YPdSn in Pnma, orthorhombic; r2SCAN meta-GGA; V_zz(Y) -0.98 ×10²¹ V/m²; quadrupole asymmetry parameter for yttrium 0.63; V_zz(Pd) 4.60 ×10²¹ V/m²; quadrupole asymmetry parameter for palladium 0.29; unsigned quadrupole coupling constant (QCC) of Pd 73.4 MHz; highest Pd NQR frequency 21.7 MHz
Ag3BiS3 in R-3; r2SCAN meta-GGA; V_zz(S) -5.06 ×10²¹ V/m²; quadrupole asymmetry parameter for sulfur 0.55; unsigned quadrupole coupling constant (QCC) of S 8.48 MHz; highest S NQR frequency 4.45 MHz
Y11Cu4Zn9 in Cmmm, orthorhombic; r2SCAN meta-GGA; V_zz(Cu) 4.44 ×10²¹ V/m²; quadrupole asymmetry parameter for copper 0.42; unsigned quadrupole coupling constant (QCC) of Cu 23.6 MHz; highest Cu NQR frequency 12.1 MHz
Cu2Au4GaSb in R-3m, rhombohedral; r2SCAN meta-GGA; V_zz(Cu) 1.77 ×10²¹ V/m²; quadrupole asymmetry parameter for copper 0.00; unsigned quadrupole coupling constant (QCC) of Cu 9.40 MHz; highest Cu NQR frequency 4.70 MHz; V_zz(Ga) 1.98 ×10²¹ V/m²; quadrupole asymmetry parameter for gallium 0.00
Ca3MnNi8 in R3m, rhombohedral; r2SCAN meta-GGA; V_zz(Mn) -0.38 ×10²¹ V/m²; quadrupole asymmetry parameter for manganese 0.00; unsigned quadrupole coupling constant (QCC) of Mn 2.99 MHz; highest Mn NQR frequency 0.898 MHz
Fr2AmO4 in I4/mmm; r2SCAN meta-GGA; V_zz(Fr) 4.60 ×10²¹ V/m²; quadrupole asymmetry parameter for francium 0.09
ZnTiN2 in I-42d, tetragonal; r2SCAN meta-GGA; V_zz(Zn) 1.16 ×10²¹ V/m²; quadrupole asymmetry parameter for zinc 0.00; unsigned quadrupole coupling constant (QCC) of Zn 3.43 MHz; highest Zn NQR frequency 1.03 MHz; V_zz(Ti) -1.34 ×10²¹ V/m²; quadrupole asymmetry parameter for titanium 0.00
NbP in I41md, tetragonal; r2SCAN meta-GGA; V_zz(Nb) -1.88 ×10²¹ V/m²; quadrupole asymmetry parameter for niobium 0.10; unsigned quadrupole coupling constant (QCC) of Nb 14.5 MHz; highest Nb NQR frequency 2.42 MHz; V_zz(P) 1.17 ×10²¹ V/m²; quadrupole asymmetry parameter for phosphorus 0.35